DFT results

Within a photovoltaic cell's simulation (drift-diffusion, with HSE06's gap and AMSET on r²SCAN's bands), BaZnOSe (P63mc) is found to have a PCE under the lamp of 0.233 %, a fill factor under lamp illumination of 84 %, a short-circuit current per unit incident power under lamp illumination of 1 mA/W and an open-circuit voltage (VOC) under the lamp of 1.84 V.
orthorhombic BeHg2Te3 (Imm2) (light: lamp, lifetime: 1, gap: HSE06, bands: semilocal) was studied in a photovoltaic cell's simulation (drift-diffusion, with HSE06's gap and AMSET on r²SCAN's bands), where its PCE under the lamp equals 0.684 %, its open-circuit voltage (VOC) under the lamp equals 0.05 V, its short-circuit current per unit incident power under lamp illumination equals 421 mA/W and its fill factor under lamp illumination equals 31 %.
monoclinic Cd2Mg2Te3Se (Cm) (light: lamp, lifetime: 1, gap: HSE06, bands: semilocal) was studied in a photovoltaic cell's simulation (drift-diffusion, with HSE06's gap and AMSET on r²SCAN's bands), where its PCE under the lamp equals 24.8 %, its open-circuit voltage (VOC) under the lamp equals 0.92 V, its short-circuit current per unit incident power under lamp illumination equals 349 mA/W and its fill factor under lamp illumination equals 77 %.